{"compound": "NH-functionalized TiN(111) with all sites of the next N plane taken by NH", "system": "MoOCl4 adsorbed, lateral cell area: 0.93 nm²", "method": "transition-state theory on optB88-vdW//r2SCAN+rVV10", "remark": "not checked against measurements; crowded by its periodic images; the adsorbed molecule is an ion", "Arrhenius parameter E_a of molecular desorption at 250 °C [eV]": 2.47, "log10 of the molecular desorption rate constant in s⁻¹ at 150 °C": -12.7, "log10 of the molecular desorption rate constant in s⁻¹ at 250 °C": -7.1, "log10 of the molecular desorption rate constant in s⁻¹ at 350 °C": -3.3, "log10 of the molecular desorption rate constant in s⁻¹ at 450 °C": -0.5}
{"compound": "pristine Ru(0001)", "system": "reaction C2H5S2* → C2H4 + HS* + S* at a full inhibitor layer of 1,2-ethanedithiol (bound by ethanedithiol → C2H5S2* + ½ H2; 3.2 per nm²), lateral cell area: 1.57 nm²", "method": "transition-state theory on rev-vdW-DF2//r2SCAN+rVV10", "remark": "r2SCAN+rVV10 missed its lab check on layers' densities and losses; faster ways of decomposing weren't searched; other bonds change too; the product can fall back, so it assumes a further step that takes 1 s; the products may lie far above their lowest places; with estimated vibrations", "common logarithm of the net per-site reaction rate in s⁻¹ at 150 °C, competition from other reactions ignored": 12.2, "common logarithm of the net per-site reaction rate in s⁻¹ at 250 °C, competition from other reactions ignored": 12.4, "common logarithm of the net per-site reaction rate in s⁻¹ at 350 °C, competition from other reactions ignored": 12.1, "common logarithm of the net per-site reaction rate in s⁻¹ at 450 °C, competition from other reactions ignored": 10.6}
{"compound": "a-Si₃N₄ surface bearing 4.3 NH₂ groups and 4.3 NH groups per nm²", "system": "reaction N-H* + Ir(MeCp)(chd) → N-Ir(chd)* + MeCpH (Ir(MeCp)(chd) = (1,3-cyclohexadiene)(methylcyclopentadienyl)iridium), in-plane cell area 1.16 nm², pressure of the gas 10 Pa", "method": "transition-state theory on HSE06-D3(BJ)//r2SCAN+rVV10", "remark": "r2SCAN+rVV10 missed its lab check on sticking probabilities; a higher saddle may lie on the way; includes a surface proton's move; its edge-sharing tetrahedra may be unusually reactive; one patch of a glass that a learned potential made; the slab has a lower form", "log10(k_−1/s⁻¹) for the reverse step at 250 °C": 7.7}
{"compound": "HfO₂ (amorphous, 6.7 surface F per nm²)", "system": "reaction [C2H6N]* + MoO2Cl2 → Cl* + [C2H6N]MoO2Cl at a full inhibitor layer of (dimethylamino)trimethylsilane (bound by SiMe3(NMe2) + F* → C2H6N* + SiC3H9F; 2.5 per nm²), in-plane cell area 1.19 nm², pressure of the gas 10 Pa", "method": "transition-state theory on r2SCAN+rVV10", "remark": "not checked against measurements; from a constrained structure, not a true saddle; one patch of a glass that a learned potential made; the slab has a lower form; with estimated vibrations", "common logarithm of the net per-site reaction rate in s⁻¹ at 250 °C, competition from other reactions ignored": -0.9, "common logarithm of the net per-site reaction rate in s⁻¹ at 400 °C, competition from other reactions ignored": -0.9, "common logarithm of the net per-site reaction rate in s⁻¹ at 550 °C, competition from other reactions ignored": -0.9}
{"compound": "bare W(110)", "system": "reaction [C5H4N]* + Mo(cht)(CO)3 → [C5H4N]Mo(cht)(CO)2* + CO (Mo(cht)(CO)3 = tricarbonyl(cycloheptatriene)molybdenum) at a full inhibitor layer of pyridine (bound by pyridine → C5H4N* + ½ H2; 4.7 per nm²), 1.48 nm² cell, gas at 10 Pa", "method": "transition-state theory on rev-vdW-DF2//r2SCAN+rVV10", "remark": "not checked against measurements; a higher saddle may lie on the way; a spectator ligand has slipped on or left its metal; an unconfirmed saddle; with estimated vibrations", "common logarithm of the net per-site reaction rate in s⁻¹ at 150 °C, competition from other reactions ignored": -30.5, "common logarithm of the net per-site reaction rate in s⁻¹ at 250 °C, competition from other reactions ignored": -25.6, "common logarithm of the net per-site reaction rate in s⁻¹ at 350 °C, competition from other reactions ignored": -22.2}
{"compound": "a-SiO₂ (4.1 OH/nm²)", "system": "TiI4 adsorbed on a full inhibitor layer of (dimethylamino)trimethylsilane (bound by SiMe3(NMe2) + H* → SiC3H9* + C2H7N; 2.8 per nm²), less one molecule per cell,, in-plane cell area 1.45 nm², pressure of the gas 10 Pa", "method": "transition-state theory on optB88-vdW//r2SCAN+rVV10", "remark": "not checked against measurements; one patch of a glass that a learned potential made; the slab has a lower form; with estimated vibrations", "log10 θ_eq of the intact molecule at 400 °C, neglecting reactions": -8.7}
{"compound": "pristine Cu(111)", "system": "reaction [C3H7O]* + HfCl4 → Cl* + [C3H7O]HfCl3 at a full inhibitor layer of isopropanol (bound by iPrOH → C3H7O* + ½ H2; 3.4 per nm²), lateral cell area: 1.48 nm²", "method": "r2SCAN+rVV10", "remark": "not checked against measurements", "reaction energy between isolated reactants and isolated products [eV]": -0.90}
{"compound": "wurtzite CoO(0001) with 5.7 bridging OH per nm² (a model of cobalt's native oxide)", "system": "reaction O-[C6H11]* + MoO2Cl2 → O-MoOCl2(O[C6H11])* at a full inhibitor layer of 3-hexyne (bound by hexyne + H* → C6H11*; 2.8 per nm²), 1.40 nm² cell, gas at 10 Pa", "method": "transition-state theory on r2SCAN+rVV10", "remark": "not checked against measurements; an unconfirmed saddle; its electronic state is in doubt; the product can fall back, so it assumes a further step that takes 1 s; with estimated vibrations", "common logarithm of the net per-site reaction rate in s⁻¹ at 250 °C, competition from other reactions ignored": -9.5, "common logarithm of the net per-site reaction rate in s⁻¹ at 400 °C, competition from other reactions ignored": -10.3, "common logarithm of the net per-site reaction rate in s⁻¹ at 550 °C, competition from other reactions ignored": -10.8}